crystal & space group & system & functional & remark & result \\
\hline
(11-20)-oriented BaMg$_2$Zn$_2$Ge$_2$ surface & R-3m, no. 166 & thickness t = 11.2 Å & HISS & - & computed electronic band gap 0.0 eV \\
CdSbTe$_2$Cl & C2/m, no. 12 & - & HSE06 & - & average distance d$_{avg}$ from Cd to the 6 nearest atoms 2.908 Å \\
LaIrAl & Pnma, no. 62 & neutral Ir monovacancy ($\mathrm{V_{Ir}}$), 24-atom host supercell & rev-vdW-DF2 & - & near-Fermi-level density of states (DOS, window half-width ≈ 0.4 eV) 0.610 states/eV per atom \\
V2Ni13 & P-1 & (010) surface, 11.4 Å film & r²SCAN & - & E$_{surf}$ 3.0 J/m² \\
Zr$_2$MoN$_3$ & C2/m, no. 12 & neutral N monovacancy ($\mathrm{V_{N}}$) (site 2 of 4), 36-atom host supercell & HSE06 & - & near-Fermi-level density of states (DOS, window half-width ≈ 0.4 eV) 0.232 states/eV per atom \\
Mg11YCu & C2/m & - & PBEsol & - & B$_0$ 43 GPa \\
Mg$_3$Zn$_2$Sn & P4/mmm, no. 123 & neutral Zn-on-Sn antisite ($\mathrm{Zn_{Sn}}$), relative to the pure elements, supercell of 54 atoms & r²SCAN & doubtful & formation energy E$_f$ 0.4 eV \\
TaNiTe$_2$ & Pmna, no. 53 & - & HSE06 & - & near-Fermi-level density of states (DOS, window half-width ≈ 0.4 eV) 0.331 states/eV per atom \\
rhombohedral perovskite lanthanum cobalt oxide & - & neutral O monovacancy ($\mathrm{V_{O}}$), relative to the pure elements, supercell of 40 atoms & PBEsol & doubtful & formation energy E$_f$ 3.2 eV \\
Pt3CuAl2 & P4/mmm & (110) surface, 4.0 Å film & TASK & - & workfunction 4.5 eV \\
Ga2AlN2As & Imm2 & - & r²SCAN & - & unit-cell edge length a 3.443 Å; lattice parameter b 3.473 Å; unit-cell parameter c 14.39 Å \\
Ag$_4$Cu$_3$Al & R3m, no. 160 & - & EAM (force field) & without LO-TO splitting & highest-frequency Γ mode without LO–TO splitting 270 cm-1 \\
(1 0 0)-oriented AgIn$_8$ surface & I4/mmm, no. 139 & thickness t = 9.8 Å & PBEsol & - & workfunction 3.9 eV \\
(0 1 0)-oriented LaCrS$_3$ surface & Pnma, no. 62 & thickness t = 5.7 Å & r²SCAN & - & net magnetic moment μ 0.6 μB per atom \\
CrRh4 & I4/m & (110) surface, 4.2 Å film & r²SCAN & - & near-Fermi-level density of states (DOS, window half-width ≈ 0.2 eV) 1.294 states/eV per atom; DOS spin polarization near E$_F$ 33.39 %; maximum site-projected spin moment 2.961 μ_B \\
TaMoS3Se & R3m & neutral Se-on-S antisite (site 2 of 3), 24-atom cell & vdW-DF-C09 & doubtful: the cells may differ in a second way, such as a distortion that only some of them made, so their differences needn't come from the stated change & near-Fermi-level density of states (DOS, window half-width ≈ 0.4 eV) 0.353 states/eV per atom \\
TiSnSe$_4$ & C2/m, no. 12 & - & HSE12 & - & near-Fermi-level density of states (DOS, window half-width ≈ 0.4 eV) 0.195 states/eV per atom \\
InGaS$_3$ & Cmc2$_1$, no. 36 & isolated sheet, N = 2 layers & PBEsol+D3(BJ) & - & ionization energy 6.6 eV \\
YSc$_2$Al$_6$ & P6/mmm, no. 191 & - & PBEsol & - & near-Fermi-level density of states (DOS, window half-width ≈ 0.2 eV) 0.384 states/eV per atom; G$_H$ 67.40 GPa; E$_{Hill}$ 159.5 GPa; stiffness matrix element C11 188.3 GPa; stiffness matrix element C12 51.25 GPa; stiffness matrix element C13 43.44 GPa \\
ordered MoSe$_{0.5}$S$_{1.5}$ & Pm, no. 6 & isolated sheet, N = 2 layers & r²SCAN+D3(BJ) & doubtful & ionization energy 5.8 eV \\
Cs$_2$SrMgBr$_6$ & Fm-3m, no. 225 & - & PBEsol & - & stiffness matrix element C44 7.83 GPa; ν$_{VRH}$ 0.294 \\
(10-10)-oriented MgPd$_3$Cu$_2$ surface & P-3m1, no. 164 & thickness t = 3.7 Å & HSE06 & doubtful & near-Fermi-level density of states (DOS, window half-width ≈ 0.2 eV) 0.234 states/eV per atom \\
MoNb4CN4 & P3m1 & neutral missing niobium atom (v(Nb)) (site 1 of 4), 40-atom supercell, referenced to the pure elements & r²SCAN+D3(BJ)-ATM+SOC & doubtful: it includes the strain energy of another functional's geometry & formation energy E$_f$ 4.4 eV \\
Ca2Zn3Al & Cm & (010) surface, 6.7 Å film & MACE-MPA-0 (machine-learned potential) & - & E$_{surf}$ 0.8 J/m² \\